First-principles data

* orthorhombic Sc₃S (Cmcm), under uniaxial strain of +3% in the [010] direction, other dimensions fixed: r2SCAN-L electronic density of states near the Fermi level (within about 0.2 eV) 0.921 states/eV per atom
* GaAlSe2 (P-6m2): HSE06+D3 lattice parameter a 3.749 Å, c 16.58 Å, mass per unit volume 4.189 g/cm³, mean nearest-neighbor separation 2.448 Å, shortest Al–X distance (X in the first shell) 2.444 Å, d_max from Al to its first coordination shell 2.570 Å
* tetragonal Fr₂AsOF₅ (I4mm), uniaxial strain ∥ [110]: -0.8%: HISS calculated band-gap energy 6.11 eV
* cubic SrCaFeGeO₆ (F4̄3m), in the SrCaFeSnO₆ lattice: PBEsol magnetic moment 0.40 μB per atom
* rhombohedral Ga₇N₂P₃As₂ (R3m): PET-OMAD-S (machine-learned potential) volume per atom 18.2 Å³/atom
* triclinic C₃₄H₄₄ (P1̄), under an applied pressure of 3 GPa: HISS calculated band-gap energy 2.07 eV
* Cd7Se3Te4 (R3m): mBEEF (remark: doubtful: it includes the strain energy of another functional's geometry) formation energy per atom -0.60 eV per atom
* rhombohedral FeCo₃Ni₃ (R3m): MS-B86bl electronic density of states near the Fermi level (within about 0.2 eV) 1.037 states/eV per atom, spin polarization P close to the Fermi level -71.73 %, maximum atom-resolved spin moment 2.609 Bohr magnetons
* orthorhombic La₄RhZn₃ (Pmm2): HSEsol calculated band-gap energy 0.00 eV
* In3Ga3AsN5 (Pm): r2SCAN harmonic average of the effective mass of holes over crystal directions 0.220 m_0
* tetragonal Ti₅WRu₄ (P4/mmm): PET-OMat-S (machine-learned potential) bulk modulus B0 204 GPa
* trigonal ordered Hf₀.₂₅Zr₀.₇₅S₀.₂₅Te₁.₇₅ (P3m1): LDA calculated band-gap energy 0.00 eV
* tetragonal CaNi₂AlGa (I4̄m2): MACE-MPA-0 (machine-learned potential) elastic modulus C44 44.27 GPa, Poisson's ratio νH in the Hill approximation 0.310, longitudinal sound speed in the polycrystalline material 4.904 km/s, polycrystalline transverse sound velocity 2.574 km/s, Debye temperature from elastic constants 334.0 K
* trigonal ordered MnSe₀.₅Te₀.₅ (P3m1), in the Cd₂SeTe lattice: optB88-vdW maximum atom-resolved spin moment 4.426 Bohr magnetons
* triclinic BiSb₃P₄Se₄ (P1): B3PW91 calculated band-gap energy 1.57 eV
* monoclinic Co₆Cu (C2/m): MACE-MPA-0 (machine-learned potential) formation energy per atom 0.06 eV per atom
* rhombohedral Ca₃Sn₂GeF₁₈ (R32): vdW-DF2 effective mass of electrons 0.72 m_0
* orthorhombic C₃Se₂ (Cmce), in the C₃S₂ lattice: r2SCAN+D3(BJ) harmonic average of the effective mass of holes over crystal directions 0.523 m_0
* rhombohedral ordered In₀.₆₂₅Al₀.₃₇₅As₀.₅Sb₀.₅ (R3m): HSE06 formation energy per atom -0.31 eV per atom
* tetragonal ordered FeSn₀.₅Si₀.₅ (P4/mmm), in the Fe₂GaSi lattice: MACE-MPA-0 (machine-learned potential) Voigt–Reuss–Hill shear modulus 163.4 GPa, E_VRH 425.7 GPa, elastic modulus C11 564.9 GPa, elastic modulus C12 259.2 GPa, elastic modulus C13 271.3 GPa, elastic modulus C33 501.8 GPa
* Fe5CoPd3Pt (Pmm2): HSE06 electronic density of states near the Fermi level (within about 0.2 eV) 0.353 states/eV per atom, spin polarization P close to the Fermi level -47.77 %, maximum atom-resolved spin moment 3.476 Bohr magnetons
* rhombohedral Ag₂TeBr₆ (R3̄), ordered, space group R3, 67% unlike pairs: rev-vdW-DF2 volume per atom 29.1 Å³/atom
* orthorhombic Al₂TaPO₈ (Cmmm), under an applied pressure of 6 GPa: r2SCAN (remark: doubtful) effective mass of electrons 0.98 m_0
* trigonal IrCo₅Ni₄ (P3m1), under an applied pressure of 2.5 GPa: PBEsol volume per atom 10.9 Å³/atom